At the r2SCAN+rVV10 level, Pm-3m BaSnO3(110) on Fd-3m ZnAl2S4(110) shows a work of separation per unit area of 1.23 J m⁻², a minimum distance across the interface d_min of 1.73 Å and an interface dipole of -0.898 eV.
At the r²SCAN level, a (110) slab of cubic BaO3Pd (Pm-3m, no. 221) shows a γ_surf of 0.87 J m⁻².
At the r2SCAN+rVV10 level, Mg2NF (101) [I4_1/amd]/LaOF (101) [P4/nmm], lattice match 4 shows a work of separation per unit area of 0.740 J m⁻², a minimum distance across the interface d_min of 2.01 Å and an interface dipole of 0.219 eV.
According to r2SCAN+rVV10 with HSE06 band edges, the GeTe (100) [Fm-3m]/PdSe2 (001) [Pbca] heterointerface has a valence band step from PdSe2 to GeTe of 0.280 eV.